RPBE predicts that Si at the Σ7 symmetric tilt GB with (321) boundary plane and [-111] rotation axis in fcc Ir (1 solute atom per 0.83 nm²) (remark: only its sign in r2SCAN was checked against measurements) has a Rice-Wang change in work of separation per solute atom, solute at its most stable site on either fracture surface (negative if embrittling) of -0.95 eV.
r²SCAN+rVV10//rev-vdW-DF2 gives SiCl2N(CH3)2* on Si-terminated PtSi(011) (setting with b < a < c) (remark: the same calculation in rev-vdW-DF2 missed its lab check) a formation energy w.r.t. CH4(g), NH3(g), SiH4(g), HCl(g) and H2(g) of -2.07 eV.
r²SCAN+rVV10 predicts that the reaction [C7H7N]H* + Hf(NMe2)4 → [C7H7N]Hf(NMe2)3* + HNMe2 (Hf(NMe2)4 = tetrakis(dimethylamido)hafnium) at a full inhibitor layer of p-toluidine (bound by toluidine → C7H8N* + ½ H2; 2.0 per nm²) on W(110) (clean surface) (A = 1.48 nm² per cell) has a min of the two reacting H-N distances at the TS of 1.18 Å, a longer reacting H-N distance at the transition state of 1.48 Å, a min of the two reacting Hf-N distances at the TS of 2.19 Å and a longer reacting Hf-N distance at the transition state of 3.51 Å.
RPBE-D3//r²SCAN+rVV10 predicts that trimethyl(pyrrolidino)silane adsorbed on amorphous Al2O3 with 7.2 OH per nm² (0.90 intact molecules per nm²) (remark: not checked against measurements; one small patch, and a learned potential made the glass; the surface is metastable, as it has a lower form; a bond of the surface opens) has a binding energy to the surface (negative if bound) of -1.18 eV.
PBEsol predicts that a 2-atom Sn cluster on clean beta-phase Mo2N(001) (most stable cluster geometry obtained, surface reaction not included) (remark: the same calculation in r2SCAN+rVV10 missed its lab check; the program warned about an electronic state) has an E_bind per atom, free-atom reference (positive = stable) of 4.28 eV.
RPBE gives Si at the coincidence interface of Cu(111) with Ti-terminated TiN(111) (one solute atom per 0.66 nm², matched at 4:3 surface cells, rotated by 30°, TiN strained by -2.4% and -2.4%) (remark: the same calculation in r2SCAN missed its lab check; an idealized interface, with no sites tried inside the TiN; the conductor would break within itself first) a change in Griffith work of interfacial separation per solute atom (Rice-Wang, negative if embrittling), solute on the copper fracture surface of 0.25 eV.
r²SCAN+rVV10 gives a surface O atom (bonded to Si, and to Si of the adsorbate; 0.4 Å below the adsorbate-free surface's top heavy atom) beside the adsorbed product of the step O-SiMe3* + SiCl4 → O-SiCl3* + SiMe3Cl (earlier: SiMe3(NMe2) binds at O-H and loses NMe2 as HNMe2) on α-cristobalite SiO2(101) surface with 4.9 single silanol groups per nm² (coverage = 0.61/nm2) (remark: the product may have lower forms) an O-Si bond distance of 1.63 Å and a bond length between surface O and adsorbate Si of 1.60 Å.
PBEsol predicts that polar orthorhombic (Pca21) ZrO2 with Ti on 6.25% of the cation sites ((111) film at +1% biaxial strain, one quasi-random Zr30Ti2O64 cell, single domain, axis 1 the long one and 3 along the polarization as counted from fluorite) (remark: not checked against measurements) has a piezoelectric tensor element e33 of -1.98 C/m², a piezoelectric tensor element e31 of -2.97 C/m², a piezoelectric tensor element e32 of -2.46 C/m², a piezoelectric tensor element e15 of -0.54 C/m² and a piezoelectric tensor element e24 of 0.68 C/m².
B2GP-PLYP-D3(BJ)//ωB97X-D3(BJ) predicts that the gas-phase dissociative electron attachment e⁻ + Ir(MeCp)(cod) → Ir(cod)⁻ + MeCp (cod: 1,5-cyclooctadiene) (remark: not checked against measurements) has a thermochemical onset at 0 K of 4.80 eV.
r2SCAN gives an O atom (bonded to 4 Zn; 3.13 Å from the defect) at an O vacancy (charge 0; the missing O was bonded to 1 In, 1 Ga and 1 Zn; nearest metals Ga at 1.7 Å, Zn at 1.8 Å, In at 2.4 Å, Zn at 3.2 Å and In at 3.4 Å) in InGaZnO4 (amorphous) (remark: such values missed their lab check; a learned potential made the glass) a ¹⁷O QCC (C_Q) of -1.76 MHz and an electric-field-gradient (EFG) asymmetry η of 0.70.
ωB97M-V//ωB97X-D3(BJ) predicts that the product-side complex on the gas-phase ligand-exchange pathway from MoO2Br2 + Zn(C2H5)2 to MoO2(C2H5)Br + Zn(C2H5)Br (singlet state) (remark: not checked against measurements) has a ΔH(298 K) relative to separated reactants of -106.3 kJ mol⁻¹.
r2SCAN predicts that an In atom (bonded to 6 O; to 5 O without the defect; 2.60 Å from the defect) at interstitial H (charge -1; as a hydroxyl; nearest metals Zn at 2.3 Å, In at 2.5 Å, In at 2.6 Å, In at 2.6 Å and In at 2.8 Å) in amorphous In-Ga-Zn oxide (In:Ga:Zn = 4:1:1) (remark: such values missed their lab check, which had only other elements; a learned potential made the glass; it may ionize in a larger cell; metals trap two of the electrons, and in HSE06 such forms are almost never as stable as charge +1) has a C_Q (e²qQ/h) of ¹¹⁵In of -269 MHz and an electric-field-gradient (EFG) asymmetry η of 0.84.
r2SCAN predicts that an O atom (neighbours In at 2.08 Å (which has 5 O), In at 2.10 Å (6 O), In at 2.24 Å (6 O); 2.49 Å from the defect) at an O vacancy (charge 0; the missing O was bonded to 4 In; nearest metals In at 1.9 Å, In at 2.1 Å, In at 2.2 Å, In at 2.6 Å and In at 3.6 Å) in amorphous InGaO_x (In/Ga = 2/1) (remark: such values missed their lab check; a learned potential made the glass; it may ionize in a larger cell) has a ¹⁷O QCC (C_Q) of 5.33 MHz and an electric-field-gradient (EFG) asymmetry η of 0.31.
harmonic transition-state theory on r²SCAN+rVV10//rev-vdW-DF2 predicts that the reaction HCOOH* → HCOO* + H* on Ru(0001) precovered with 1.3 (EtCp) per nm² (1.59 nm² cell) (remark: the same calculation in rev-vdW-DF2 missed its lab check on clean surfaces' barriers) has a decadic logarithm of the forward rate coefficient in s⁻¹ at 200 °C of 12.8, a decadic logarithm of the forward rate coefficient in s⁻¹ at 300 °C of 12.8, a decadic logarithm of the forward rate coefficient in s⁻¹ at 400 °C of 12.8 and a log10(k_rev/s⁻¹) at 300 °C, per site at unit coverages of 0.4.
r²SCAN-D4//ωB97X-D3(BJ) predicts that the gas-phase dissociative electron attachment e⁻ + IrCp(C2H4)(CO) → IrCp(C2H4)⁻ + CO (remark: not checked against measurements) has a thermochemical onset at 0 K of 2.02 eV.
r²SCAN+rVV10 predicts that Au on free-standing pristine graphene under +4% biaxial strain (tensile) (remark: this method missed its lab check) has an E_ads at the most favorable site, referenced to the isolated atom, positive for binding of 0.59 eV, a transition-state energy for penetration relative to the free atom of 8.55 eV, an adsorption energy at the most stable site relative to bulk Au, negative if more stable than the bulk of 3.22 eV and a ΔETS for passing through the sheet (ref. bulk Au) of 12.36 eV.
r²SCAN+rVV10 predicts that silicon adatom on a free-standing trigonal-prismatic (2H) MoTe2 monolayer (remark: the same atoms are lower as another defect; not checked against measurements) has a binding energy of the free neutral atom to the sheet (positive if bound) of 1.40 eV.
ωB97M-V//ωB97X-D3(BJ) predicts that the removal of one neutral iodine atom from a free, rearranged CaI2⁺ ion to leave CaI⁺ (remark: not checked against measurements) has a dissociation energy (T = 0 K) of 1.04 eV.
r2SCAN predicts that the V_Ni–N complex in cubic nickel monoaluminide (NiAl) (Pm-3m, no. 221) (N coordinated by 1 Ni and 4 Al) has a shortest N-Ni interatomic distance of 1.92 Å, a shortest N-Al interatomic distance of 1.94 Å and a distance from N to the nearest ideal Ni lattice site (vacant) of 1.24 Å.
ωB97M-V//ωB97X-D3(BJ) gives the electron-induced dipolar dissociation of gaseous CoClBr2 into Br⁻ and CoClBr⁺ (remark: not checked against measurements) a thermochemical onset at 0 K of 8.38 eV.
r²SCAN-D4//ωB97X-D3(BJ) gives the gas-phase DEA reaction Hf(O)H2 + e⁻ → Hf(O)H + H⁻ (remark: not checked against measurements) a thermochemical onset at 0 K of 2.23 eV.
LAK on r²SCAN geometries predicts that an O atom (bonded to 3 In at 2.09 to 2.22 Å) in amorphous oxide with a metal composition of In:Ga:Zn = 2:1:1 (no defects, quench #5) (remark: such values missed their lab check; a learned potential made the glass) has a ¹⁷O QCC (C_Q) of 3.63 MHz.
ωB97M-V//ωB97X-D3(BJ) predicts that the unimolecular decomposition CuF(NH2)⁻ → NH2 + CuF⁻ in vacuum (remark: not checked against measurements; the double hybrid and the other functionals disagree) has a dissociation energy (T = 0 K) of 3.75 eV.
HSE06 on r²SCAN geometries predicts that an In atom (bonded to 6 O at 2.13 to 2.33 Å) in amorphous oxide with a metal composition of In:Ga:Zn = 3:1:2 (no defects, quench #1) (remark: such values missed their lab check, which had only other elements; a learned potential made the glass) has a C_Q (e²qQ/h) of ¹¹⁵In of -203 MHz.
r²SCAN ΔSCF on r²SCAN+rVV10 geometries predicts that a surface Si atom (bonded to 3 Si, and to I of the adsorbate; 0.3 Å below the adsorbate-free surface's top heavy atom; one of 4 alike) beside reacted SiI4 (split into I2Si (on Si) and 2 × I (on Si)) on Si(100)-p(2×2) (clean, buckled dimers) (coverage = 0.85/nm2) (remark: its lab check passed, but had no case like this; other products may be lower) has a Si 2p3/2 core-level binding energy (CLBE, from the surface's pre-adsorption vacuum level, aligned to one measured peak) of 104.88 eV, a Si 2p3/2 relative binding energy (substrate line set to zero) of 0.64 eV, a Si 2p3/2 core-level shift excluding final-state screening, relative to the same line of the substrate of 0.60 eV and a screening component of the substrate-referenced silicon 2p3/2 binding-energy shift of 0.04 eV.
PBE0-D3(BJ) predicts that the gas-phase reaction SnH3(NHtBu) → SnH3 + NHtBu has a length of the Sn-N bond to the dissociating ligand before dissociation of 2.032 Å, a total WMBO to the leaving ligand of 0.86, a k_rel (relaxed force constant) of the bond undergoing dissociation of 262 N/m, a QTAIM charge of the leaving ligand in the reactant of -0.53 e and a vertical electronic dissociation energy (unrelaxed fragments) of 287 kJ mol⁻¹.
CCSD(T)//ωB97X-D3(BJ) predicts that the gas-phase dissociative electron attachment e⁻ + SiMe(SiH3) → SiMe⁻ + SiH3 (remark: not checked against measurements) has a thermochemical onset at 0 K of 1.73 eV.
PBEsol + Boltzmann transport with a constant mean free path predicts that rhombohedral zirconium monobromide (ZrBr) (R-3m, no. 166) (r2SCAN-relaxed structure) (remark: not checked against measurements; without dispersion, so weakly bound layers or chains may lie too far apart; its Fermi surface is small, so slight doping could change this greatly; it has a gap, or nearly one, in some functional, so may be no metal) has a transverse ordinary magnetoresistance Δρ/ρ0 (three-axis mean, B × mean free path = 100 T·nm) of 1.8 %, a transverse ordinary magnetoresistance Δρ/ρ0 (three-axis mean, B × mean free path = 1000 T·nm) of 95 %, a longitudinal Lorentz-force magnetoresistance Δρ/ρ0 (three-axis mean, B × mean free path = 100 T nm) of 0.76 % and a longitudinal Lorentz-force magnetoresistance Δρ/ρ0 (three-axis mean, B × mean free path = 1000 T nm) of 8.1 %.
r2SCAN predicts that the coincidence interface of Ru(0001) with bcc Ta(110) (surface cell ratio 6:5, misorientation 19.5°, Ta strain ε1 = 0.2%, ε2 = -1.8%) (remark: an idealized interface) has a nearest-neighbour Ru–Ta distance across the interface of 2.49 Å.
LAK on r²SCAN geometries predicts that an O atom (bonded to 1 In and 3 Zn at 1.94 to 2.12 Å) in amorphous In-Ga-Zn oxide (In:Ga:Zn = 3:1:1) (defect-free, quenched sample 3) (remark: such values missed their lab check; a learned potential made the glass) has a ¹⁷O QCC (C_Q) of 2.94 MHz.
RPBE//rev-vdW-DF2 gives the reaction MoH2Cp2* → MoH2(Cp)* + (Cp)* on Mo(110) precovered with 1.1 (Cp) per nm² (in-plane cell area 1.75 nm²) (remark: the barrier may be far too high, as the path may not begin at the reactant's lowest pose) a transition-state level on the energy profile, with the gas-phase reactant as zero of -1.52 eV.
dielectric-dependent range-separated hybrid r²SCAN gives N on Se's site in free-standing monolayer SnSe (puckered) (remark: such values missed their lab check) an E(+1/-1) - E_VBM of 0.60 eV, an E_CBM - E(+1/-1) of 1.59 eV and a defect level ε(+1/-1) with respect to the vacuum level of -4.48 eV.